| formula | space group | method | volume [Å³/atom] |
|---|---|---|---|
| Cs3CaH5 | Immm | r²SCAN+rVV10 | 25 |
| strontium fluoroberyllate | I4_1/amd, No. 141 | r²SCAN | 14 |
| Ba2Cu3CoS4 | C222 | PBEsol | 18 |
| CaNiSr | Pnma, No. 62 | r²SCAN | 29 |